Computed values

[vdW-DF-C09] rhombohedral BiAs (space group R3m): cell volume per atom = 28.1 Å3/atom
[PBE+U] hexagonal LuGdNi8B2 (space group P6/mmm): cell volume per atom = 12.3 Å3/atom
[DFT (PBEsol)] CrH2 (space group Fm-3m) (remark: not the ground state): average band velocity magnitude at EF = 3.299 10⁵ m/s, spin polarisation of the electronic states near the Fermi level = 3.71 %, largest atomic spin magnetic moment = 0.644 μ_B
[DFT (PBEsol)] monoclinic TiHf2VO8 (space group P2): ΔHf = -3.17 eV per atom
[PET-OMat-S (machine-learned potential)] monoclinic TaNbO5 (space group P21/m), uniaxially strained by -1.2% along [010]: cell volume per atom = 14.3 Å3/atom
[DFT (r2SCAN)] cubic AuTl3 (space group Pm-3n): calculated Eg = 0.00 eV
[AM05] cubic Cu3SbS4 (space group I-43m) (remark: doubtful: it includes the strain energy of another functional's geometry): ΔHf = 0.37 eV per atom [lab value: Cu3SbS4 (I-42m): formation enthalpy = -0.259 eV/atom (298 K, EMF)]
[MACE-MPA-0 (machine-learned potential)] rhombohedral SiSn (space group R3m), uniaxially strained by -2.25% along [11-20]: strain-induced change in total energy = 2.604 meV/atom, uniaxial stress (tension positive) = -1.342 GPa